| Crystal | Symmetry | System | Functional | Ionization energy [eV] |
|---|---|---|---|---|
| tetragonal Na₂RbSbO₄(1 0 0) slab | I4̄2m, No. 121 | 5.9 Å thick | HSE06 | 6.8 |
| zircon-type scandium arsenate(1 1 0) slab | I4₁/amd, No. 141 | 9.5 Å thick | r²SCAN | 8.2 |
| hexagonal K₆AsBi(112̄0) slab | P6̄m2, No. 187 | 14.9 Å thick | r²SCAN | 2.7 |
| CaTl2Br4 | C2/m | (100) surface, 18.3 Å film | LDA | 6.5 |
| monoclinic Ge₂SnF₈ | C2/m, No. 12 | nanosheet, 3-layer stack | LDA | 7.3 |
| InNa₄Br₅ | - | slab model of the (100) surface, around 14 Å thick, {310} surface in the parent cubic setting, substitutional Li on the outermost Na sites | r²SCAN | 4.6 |
| orthorhombic ZnHgS₂(1 0 0) slab | Pna2₁, No. 33 | 10.2 Å thick | r²SCAN | 6.0 |
| monoclinic Pb₄SSe₃(1 0 0) slab | P2₁/m, No. 11 | 8.6 Å thick | WC | 4.6 |
| orthorhombic TaLa₂N₃O(1 0 0) slab | Immm, No. 71 | 9.9 Å thick | HSE06 | 3.4 |
| AgAlS2 | Pna21 | (100) surface, 9.9 Å film | LDA | 6.2 |
| orthorhombic yttrium sulfide(0 1 0) slab | Pnma, No. 62 | 7.7 Å thick | PBEsol | 5.7 |
| monoclinic K₂HOBr(1 0 0) slab | P2₁/m, No. 11 | 19.0 Å thick | LAK | 4.8 |